clean Cu(111) surface, surface Cu atom (bonded to 9 Cu, and to Mo of the adsorbate; 0.2 Å below the adsorbate-free surface's top heavy atom) beside the adsorbed product of the step MoF6 → MoF5* + F*, adsorbed at a surface density of 1.14 × 10¹⁴ per cm² / r²SCAN on r²SCAN+rVV10 geometries (remark: may be in another magnetic state; the product may have lower forms) / Bader charge of Cu (ground state) -0.10 e / Bader charge of Cu (with the core hole, counting its charge) 0.37 e
α-aluminum oxide [R-3c, no. 167], zinc–copper defect pair (Zn_Al–Cu_i), charge 0, atom: Cu with 6 O at 2.00 to 2.14 Å and 2 Al at 2.17 to 2.31 Å, part of the defect / DFT-r2SCAN / Bader charge of Cu (ground state) 0.54 e
alpha-quartz SiO2 [P3221], Ga on Si's site next to interstitial Cu, charge 0, atom: Cu with 4 O at 1.98 to 2.41 Å, part of the defect / DFT-r2SCAN / Bader charge of Cu (ground state) 0.70 e